Calculated properties

At the HSE06 ΔSCF on r²SCAN geometries level, an In atom (with a share of the trapped electrons; neighbours O at 2.09, 2.18, 2.19 and 2.33 Å; nearest metal Ga at 2.96 Å; 1.95 Å from the defect) at an O vacancy (charge 0; the missing O was bonded to 3 In and 1 Ga; nearest metals Ga at 1.8 Å, In at 2.0 Å, In at 2.0 Å, In at 2.8 Å and In at 3.6 Å) in non-crystalline In-Ga oxide of metal composition In:Ga = 1:2 (remark: not checked against measurements; a learned potential made the glass) shows an In 3d core-level binding energy shift relative to the In average in the defect-free film of -0.52 eV.

According to HSE06 ΔSCF on r²SCAN geometries, the metal atom (of those within 4 Å) whose 1s level changes most at an O vacancy (charge +2) in a-InGaZnO₄ (low density, 5.24 g/cc) (remark: not checked against measurements; a learned potential made the glass; without the cell's charged background, about 0.2 eV higher per unit of positive charge; some sites aren't minima in HSE06; some sites include a lasting rearrangement of the glass) has an avg. ΔBE(In 3d) (6 In sites, vs. mean In BE of the defect-free film) of 0.69 eV, a lowest shift in In 3d core-electron binding energy (ΔCEBE) among 6 indium sites, measured from the indium mean in the defect-free film of 0.36 eV and an In 3d core-level binding energy shift relative to the In average in the defect-free film (maximum over 6 sites where the atom is In) of 1.33 eV.

According to PBEsol ΔSCF on r²SCAN geometries, a Be–P defect pair (Be_In–P_In) in zinc-blende indium monophosphide (charge +1, atom: In with 4 P at 2.54 to 2.68 Å, 4.2 Å from the defect) (remark: such values missed their lab check, which had only other elements; one k-point can split like atoms by about 0.3 eV) has an In 3d binding energy shift with respect to the pristine bulk of 0.36 eV.

At the LAK ΔSCF on r²SCAN geometries level, the metal atom (of those within 4 Å) whose 1s level changes most at an O vacancy (charge +2) in amorphous mixed oxide of indium, gallium and zinc in the atomic proportions 1:1:4 (remark: not checked against measurements; a learned potential made the glass; without the cell's charged background, about 0.2 eV higher per unit of positive charge; some sites include a lasting rearrangement of the glass) shows an avg. ΔBE(In 3d) (6 In sites, vs. mean In BE of the defect-free film) of 0.44 eV, a lowest shift in In 3d core-electron binding energy (ΔCEBE) among 6 indium sites, measured from the indium mean in the defect-free film of 0.23 eV, an In 3d core-level binding energy shift relative to the In average in the defect-free film (maximum over 6 sites where the atom is In) of 0.58 eV, an avg. ΔBE(Zn 2p) (17 Zn sites, vs. mean Zn BE of the defect-free film) of 0.71 eV, a lowest shift in Zn 2p core-electron binding energy (ΔCEBE) among 17 zinc sites, measured from the zinc mean in the defect-free film of -0.14 eV and a Zn 2p core-level binding energy shift relative to the Zn average in the defect-free film (maximum over 17 sites where the atom is Zn) of 1.15 eV.

According to LAK ΔSCF on r²SCAN geometries, an In atom (with a share of the trapped electrons; neighbours O at 2.17, 2.26, 2.30 and 2.36 Å; nearest metal Zn at 2.75 Å; 2.96 Å from the defect) at interstitial H (charge -1; as a hydroxyl; nearest metals In at 2.5 Å, In at 2.6 Å, Zn at 2.6 Å, Zn at 2.7 Å and Zn at 2.7 Å) in amorphous mixed oxide of indium, gallium and zinc in the atomic proportions 3:1:2 (remark: not checked against measurements; a learned potential made the glass; metals trap two of the electrons, and in HSE06 such forms are almost never as stable as charge +1; includes a lasting rearrangement of the glass; without the cell's charged background, about 0.2 eV higher per unit of positive charge) has an In 3d core-level binding energy shift relative to the In average in the defect-free film of -0.32 eV.

At the HSE06 ΔSCF on r²SCAN geometries level, an In atom (neighbours O at 2.16, 2.19, 2.20, 2.21, 2.23 and 2.34 Å; nearest metal Zn at 2.99 Å) in amorphous mixed oxide of indium, gallium and zinc in the atomic proportions 2:3:1 (defect-free quenched configuration #3) (remark: not checked against measurements; a learned potential made the glass) shows an In 3d core-level binding energy shift relative to the In average in the defect-free film of 0.30 eV.

According to PBEsol ΔSCF on r²SCAN geometries, In on Sn's site next to Y on Sn's site in α-SnO in P4/nmm (charge 0, atom: In with 4 O at 2.33 to 2.36 Å, part of the defect) (remark: such values missed their lab check, which had only other elements) has a ΔEB(In 3d) relative to In_Sn (q = -1) of 0.36 eV.

According to r²SCAN ΔSCF, an In atom (neighbours O at 2.15, 2.18, 2.19 and 2.19 Å; H at 1.84 Å; nearest metal Zn at 2.86 Å; 1.84 Å from the defect) at an O vacancy holding one H (charge -1; as H on metal; the missing O was bonded to 4 In; nearest metals In at 1.7 Å, In at 2.4 Å, In at 2.4 Å, In at 2.8 Å and Zn at 3.4 Å) in amorphous In-Zn oxide (In:Zn = 5:1) (remark: not checked against measurements; a learned potential made the glass; metals trap two of the electrons, and in HSE06 such forms are almost never as stable as charge +1; without the cell's charged background, about 0.2 eV higher per unit of positive charge) has an In 3d core-level binding energy shift relative to the In average in the defect-free film of -0.19 eV.